Within PET-MAD-S 1.6 (machine-learned potential), B$_{2}$AsSb in R3m (+1.5% biaxial strain in the (11-20) plane) is found to have an E$_{strain}$ of 6.229 meV per atom and a mean in-plane normal stress in the tension-positive convention of 4.094 GPa.
Within DFT (PBE), Si$_{2}$CSn in Fmm2 (+1% uniaxial strain along [001]) is found to have an E$_{strain}$ of 0.832 meV per atom and a uniaxial stress σ (positive in tension) of 1.430 GPa.
rock-salt SrSe in Fm-3m (+0.75% uniaxial strain along [001]) was studied in PET-OMAD-S (machine-learned potential), where its E$_{strain}$ equals 0.474 meV per atom and its uniaxial stress σ (positive in tension) equals 0.677 GPa.
Within PBEsol+D3, ZnGeN2 in R-3m (-2.4% biaxial strain in the (0001) plane) is found to have an E$_{strain}$ of 20.79 meV per atom and a mean in-plane normal stress in the tension-positive convention of -14.93 GPa.
Within PET-OMat-S (machine-learned potential), YAlN$_{2}$ in P3m1 (+2% biaxial strain in the (0001) plane) is found to have an E$_{strain}$ of 5.784 meV per atom and a mean in-plane normal stress in the tension-positive convention of 3.160 GPa.
rock-salt NaCl in Fm-3m (-1.6% uniaxial strain along [110]) was studied in PET-OMat-S (machine-learned potential), where its E$_{strain}$ equals 0.651 meV per atom and its uniaxial stress σ (positive in tension) equals -0.569 GPa.
Within PET-OMat-S (machine-learned potential), zinc-blende ZnS (+3% biaxial strain in the (001) plane, other dimensions held) is found to have an E$_{strain}$ of 16.26 meV per atom and a mean in-plane normal stress in the tension-positive convention of 4.023 GPa.
cubic Li$_{2}$S (+1.5% biaxial strain in the (110) plane) was studied in PET-MAD-S 1.6 (machine-learned potential), where its E$_{strain}$ equals 2.110 meV per atom and its mean in-plane normal stress in the tension-positive convention equals 1.416 GPa.
Within DFT (PBEsol), rhombohedral BaTiO$_{3}$ (+1.5% biaxial strain in the (0001) plane) is found to have an E$_{strain}$ of 5.451 meV per atom and a mean in-plane normal stress in the tension-positive convention of 4.557 GPa.
Within PET-OMAD-S+D3(BJ) (machine-learned potential), MgCdS2 in P3m1 (+3% uniaxial strain along [0001], other dimensions held) is found to have an E$_{strain}$ of 5.732 meV per atom and a uniaxial stress σ (positive in tension) of 2.668 GPa.
cubic BAs (+2.4% biaxial strain in the (110) plane, other dimensions held) was studied in DFT-LDA, where its E$_{strain}$ equals 17.29 meV per atom and its mean in-plane normal stress in the tension-positive convention equals 8.289 GPa.
B$_{2}$NP in P-4m2 (-0.5% uniaxial strain along [001]) was studied in r2SCAN meta-GGA, where its E$_{strain}$ equals 0.361 meV per atom and its uniaxial stress σ (positive in tension) equals -2.377 GPa.
Within PET-OMat-S (machine-learned potential), fcc Ca in Fm-3m (+3% shear strain between [001] and [110]) is found to have an E$_{strain}$ of 1.645 meV per atom and a shear stress of 0.417 GPa.
Within MACE-MPA-0 (machine-learned potential), α-NiS (-2.4% uniaxial strain along [1-100]) is found to have an E$_{strain}$ of 2.250 meV per atom and a uniaxial stress σ (positive in tension) of -2.298 GPa.
Within PET-OMat-S (machine-learned potential), InN (-2.4% biaxial strain in the (0001) plane, other dimensions held) is found to have an E$_{strain}$ of 17.77 meV per atom and a mean in-plane normal stress in the tension-positive convention of -7.739 GPa.
Ag (+0.75% biaxial strain in the (001) plane) was studied in SevenNet-l3i5 (machine-learned potential), where its E$_{strain}$ equals 0.407 meV per atom and its mean in-plane normal stress in the tension-positive convention equals 0.470 GPa.
Within SevenNet-0 (machine-learned potential), wurtzite BP in P63mc (-1.2% biaxial strain in the (11-20) plane) is found to have an E$_{strain}$ of 2.906 meV per atom and a mean in-plane normal stress in the tension-positive convention of -3.276 GPa.
body-centered cubic Ta (+1% biaxial strain in the (001) plane, other dimensions held) was studied in PET-MAD-S 1.6 (machine-learned potential), where its E$_{strain}$ equals 3.255 meV per atom and its mean in-plane normal stress in the tension-positive convention equals 2.814 GPa.
Within Stillinger-Weber (force field), Cd$_{2}$SSe in P-4m2 (-2.4% biaxial strain in the (001) plane) is found to have an E$_{strain}$ of 10.40 meV per atom and a mean in-plane normal stress in the tension-positive convention of -2.721 GPa.
Within r2SCAN meta-GGA, Si2GeSn in P-4m2 (-0.5% biaxial strain in the (001) plane) is found to have an E$_{strain}$ of 0.546 meV per atom and a mean in-plane normal stress in the tension-positive convention of -0.668 GPa.
Within WC, zinc-blende GaAs in F-43m (-1.5% uniaxial strain along [110]) is found to have an E$_{strain}$ of 1.812 meV per atom and a uniaxial stress σ (positive in tension) of -1.690 GPa.
ZnO (-1.6% biaxial strain in the (0001) plane) was studied in rigid-ion Morse (force field), where its E$_{strain}$ equals 3.737 meV per atom and its mean in-plane normal stress in the tension-positive convention equals -3.300 GPa.
zinc-blende GaP in F-43m (-1.5% biaxial strain in the (001) plane) was studied in GFN1-xTB (tight binding), where its E$_{strain}$ equals 3.485 meV per atom and its mean in-plane normal stress in the tension-positive convention equals -1.694 GPa.
cooperite (PtS) (-2.25% uniaxial strain along [001]) was studied in DFT-LDA, where its E$_{strain}$ equals 5.821 meV per atom and its uniaxial stress σ (positive in tension) equals -4.553 GPa.
delafossite CuAlO2 in R-3m (-0.5% biaxial strain in the (0001) plane) was studied in PBEsol+D3, where its E$_{strain}$ equals 0.554 meV per atom and its mean in-plane normal stress in the tension-positive convention equals -1.917 GPa.
GaAlP2 in P3m1 (-1% biaxial strain in the (0001) plane) was studied in r2SCAN meta-GGA, where its E$_{strain}$ equals 2.768 meV per atom and its mean in-plane normal stress in the tension-positive convention equals -2.152 GPa.
Within DFT (PBE), zinc-blende AlP (-1% biaxial strain in the (001) plane) is found to have an E$_{strain}$ of 1.736 meV per atom and a mean in-plane normal stress in the tension-positive convention of -1.312 GPa.
Within DFT-LDA, GaAlBAs$_{3}$ in P3m1 (+3% biaxial strain in the (11-20) plane) is found to have an E$_{strain}$ of 20.32 meV per atom and a mean in-plane normal stress in the tension-positive convention of 5.316 GPa.
Within PET-OMat-S (machine-learned potential), zinc-blende SiGe (-2.4% biaxial strain in the (001) plane) is found to have an E$_{strain}$ of 11.78 meV per atom and a mean in-plane normal stress in the tension-positive convention of -3.639 GPa.
cubic Na$_{2}$S (+2% biaxial strain in the (001) plane) was studied in PET-OMAD-S (machine-learned potential), where its E$_{strain}$ equals 3.200 meV per atom and its mean in-plane normal stress in the tension-positive convention equals 1.132 GPa.
Within SevenNet-0 (machine-learned potential), CrB-type NbB in Cmcm (+1% uniaxial strain along [010]) is found to have an E$_{strain}$ of 0.814 meV per atom and a uniaxial stress σ (positive in tension) of 2.258 GPa.
Within r2SCAN+SOC, LaAuGe in P6$_{3}$mc (+1.5% biaxial strain in the (0001) plane) is found to have an E$_{strain}$ of 5.266 meV per atom and a mean in-plane normal stress in the tension-positive convention of 2.394 GPa.